Computed values

compound	symmetry	method	result
Al1 Ni6 W1	P4/mmm, tetragonal	r²SCAN	number of electrons in occupied 5d states per W atom 5.0; band center ε_5d − EF of occupied W states -4.21 eV; number of electrons in occupied 3d states per Ni atom 8.8; band center ε_3d − EF of occupied Ni states -2.58 eV; number of electrons in occupied 3p states per Al atom 2.6; band center ε_3p − EF of occupied Al states -4.53 eV
Ca2 Ga3 Mg1 Pt4	P-4m2, tetragonal	r²SCAN	color coordinate L* 83; color coordinate a* -3; CIELAB b* 9; CIELAB chroma C* 10